Simulation summary

1. Co3 Pt1 Si4 in #146: r2SCAN meta-GGA density of states within about 0.4 eV of the Fermi energy 0.348 states/eV per atom
2. N4 Nb3 Ta1 in #187, substitutional O impurity at the N site (next to 6 Nb), x_O = 25%: DFT (PBEsol) density of states within about 0.4 eV of the Fermi energy 0.376 states/eV per atom